DFT results

Sc-doped GaAs (F-43m, 3.4×10²⁰ cm⁻³, 1.56% of Ga sites substituted), neutral dopants arranged periodically, fixed undoped r2SCAN cell, without spin-orbit interaction | DFT-r2SCAN (remark: not checked against measurements) | ΔEV on doping (host-core aligned) -0.034 eV | unfolded spectral weight of the valence band maximum 98 % | Sc-projected weight of the valence-band edge 1.7 % | change in CBM energy due to doping, with the host atom cores as reference 0.028 eV | fraction of spectral weight preserved at the conduction band edge 96 % | fraction of the conduction band edge state on scandium 0.1 %
InGaZnO4 (R3m) with Pb on 25% of the In sites (3.1×10²¹ cm⁻³), crystal with Ga and Zn in separate layers, periodic array of neutral dopants, at the undoped r2SCAN lattice, no spin-orbit coupling | HSE06 on r2SCAN geometries (remark: not checked against measurements; its carriers are neither clearly free nor bound) | ΔEV on doping (host-core aligned) -0.014 eV | unfolded spectral weight of the valence band maximum 98 % | Pb-projected weight of the valence-band edge 0.2 %
AlAs (F-43m) with Be on 3.12% of the Al sites (6.8×10²⁰ cm⁻³), periodic array of neutral dopants, at the undoped r2SCAN lattice, no spin-orbit coupling | LAK on r2SCAN geometries (remark: not checked against measurements) | ΔEV on doping (host-core aligned) 0.090 eV | unfolded spectral weight of the valence band maximum 99 % | Be-projected weight of the valence-band edge 1.0 % | change in CBM energy due to doping, with the host atom cores as reference 0.068 eV | fraction of spectral weight preserved at the conduction band edge 100 % | fraction of the conduction band edge state on beryllium 0.8 %
AlN (P63mc) with Tl on 2.78% of the Al sites (1.3×10²¹ cm⁻³), periodic array of neutral dopants, at the undoped r2SCAN lattice, no spin-orbit coupling | LAK on r2SCAN geometries (remark: not checked against measurements) | ΔEV on doping (host-core aligned) 0.061 eV | unfolded spectral weight of the valence band maximum 79 % | Tl-projected weight of the valence-band edge 4.3 %
AlP (F-43m) with 6.25% of the P atoms replaced by O (1.5×10²¹ cm⁻³), periodic impurity array (q = 0), undoped r2SCAN latt. params., site sym. 3m, w/o SOC | DFT-r2SCAN (remark: not checked against measurements) | ΔEV on doping (host-core aligned) -0.044 eV | unfolded spectral weight of the valence band maximum 83 % | O-projected weight of the valence-band edge 1.0 % | minority-minus-majority spin splitting of the valence band maximum (VBM) 0.020 eV | change in CBM energy due to doping, with the host atom cores as reference 0.050 eV | fraction of spectral weight preserved at the conduction band edge 82 %
GaP (F-43m) with 6.25% of the Ga atoms replaced by Ge (1.5×10²¹ cm⁻³), neutral dopants arranged periodically, fixed undoped r2SCAN cell, without spin-orbit interaction | HSE06 on r2SCAN geometries (remark: not checked against measurements; its carriers are neither clearly free nor bound) | ΔEV on doping (host-core aligned) -0.069 eV | unfolded spectral weight of the valence band maximum 99 % | Ge-projected weight of the valence-band edge 1.0 %
BAs (F-43m) with O on 3.12% of the As sites (1.1×10²¹ cm⁻³), periodic array of neutral dopants, at the undoped r2SCAN lattice, site symmetry mm2, no spin-orbit coupling | HSE06 on r2SCAN geometries (remark: not checked against measurements; another form is close in energy, and other methods may prefer it) | ΔEV on doping (host-core aligned) -0.086 eV | unfolded spectral weight of the valence band maximum 72 % | O-projected weight of the valence-band edge 2.4 % | minority-minus-majority spin splitting of the valence band maximum (VBM) -0.032 eV
InAlP2 (P-4m2) with Sn on 12.5% of the Al sites (1.4×10²¹ cm⁻³), ordered alloy, periodic array of neutral dopants, at the undoped r2SCAN lattice, no spin-orbit coupling | HSE06 on r2SCAN geometries (remark: not checked against measurements; its carriers are neither clearly free nor bound) | ΔEV on doping (host-core aligned) -0.045 eV | unfolded spectral weight of the valence band maximum 97 % | Sn-projected weight of the valence-band edge 1.2 % | change in CBM energy due to doping, with the host atom cores as reference -0.068 eV | fraction of spectral weight preserved at the conduction band edge 98 % | fraction of the conduction band edge state on tin 5.3 %
HfS2, P-3m1 phase, with 2.08% of S replaced by Br (6.2 × 10^20 cm^-3), layered bulk crystal, periodic neutral dopants, pristine r2SCAN+rVV10 cell, no SOC | r2SCAN on r2SCAN+rVV10 geometries (remark: not checked against measurements) | ΔEV on doping (host-core aligned) -0.054 eV | unfolded spectral weight of the valence band maximum 98 % | Br-projected weight of the valence-band edge 1.1 % | change in CBM energy due to doping, with the host atom cores as reference -0.027 eV | fraction of spectral weight preserved at the conduction band edge 90 % | fraction of the conduction band edge state on bromine 0.2 %
rutile GeO2 (P42/mnm) with Sn on 6.25% of the Ge sites (2.2×10²¹ cm⁻³), periodic array of neutral dopants, at the undoped r2SCAN lattice, no spin-orbit coupling | DFT-r2SCAN (remark: not checked against measurements) | ΔEV on doping (host-core aligned) -0.023 eV | unfolded spectral weight of the valence band maximum 99 % | Sn-projected weight of the valence-band edge 0.0 % | change in CBM energy due to doping, with the host atom cores as reference 0.122 eV | fraction of spectral weight preserved at the conduction band edge 99 % | fraction of the conduction band edge state on tin 3.0 %
GaAlAs2:C (P-4m2, [C] = 6.8×10²⁰ cm⁻³, 6.25% of Al sites), ordered alloy, periodically repeated neutral dopants, lattice constants fixed at the undoped r2SCAN values, no SOC | DFT-r2SCAN (remark: not checked against measurements) | ΔEV on doping (host-core aligned) 0.006 eV | unfolded spectral weight of the valence band maximum 97 % | C-projected weight of the valence-band edge 0.7 % | minority-minus-majority spin splitting of the valence band maximum (VBM) 0.013 eV | change in CBM energy due to doping, with the host atom cores as reference -0.053 eV | fraction of spectral weight preserved at the conduction band edge 92 %
C2/m β-Ga2O3 with 4.17% Ta-for-Ga substitution (1.6×10²¹ dopants per cm³), neutral dopants periodically arranged on Cs sites with 6-fold oxygen coordination, undoped lattice constants from r2SCAN, SOC omitted | DFT-r2SCAN (remark: not checked against measurements) | ΔEV on doping (host-core aligned) -0.078 eV | unfolded spectral weight of the valence band maximum 94 % | Ta-projected weight of the valence-band edge 0.0 % | minority-minus-majority spin splitting of the valence band maximum (VBM) 0.001 eV | change in CBM energy due to doping, with the host atom cores as reference 0.012 eV | fraction of spectral weight preserved at the conduction band edge 90 %